Calculated properties

BeZnTe₂ in R3m, rhombohedral, under biaxial strain of +1.2% in the (0001) plane by r²SCAN0 → theoretical band gap 3.6 eV
Zn₄InGaO₇ in P6₃/mmc, hexagonal, under biaxial strain of -1.2% in the (0001) plane by HSE → theoretical band gap 2.8 eV; vs experiment: Zn4InGaO7 (amorphous): optical gap 2.85 eV (298 K, nominal target composition, film Zn content differs, Tauc plot)
InGaAl₄As₆ in P3m1, trigonal by WC → theoretical band gap 0.5 eV
PdO₂F₂ in P1̄, triclinic by HSE → theoretical band gap 2.1 eV